First-principles data

ωB97M-V//ωB97X-D3(BJ) predicts that gaseous TaCl (name: tantalum monochloride) (remark: a ground state's spin is unsure) has a contribution of tantalum 6s atomic orbitals to the molecular orbital that loses an electron on vertical ionization of 84 %, a contribution of tantalum 5d atomic orbitals to the molecular orbital that loses an electron on vertical ionization of 10 %, a fraction of the vertically ionized orbital outside the occupied free-atom shells of 4 % and an RMS radius of the orbital vacated by vertical ionization of 1.9 Å.
LDA gives wurtzite AlN with 41.7% Er on the cation sublattice (zero stress, single Al28Er20N48 SQS, lowest-energy unconstrained switching path found, 48 f.u. reversed) (remark: not checked against measurements) an activation barrier for ferroelectric switching of 45.0 meV per formula unit.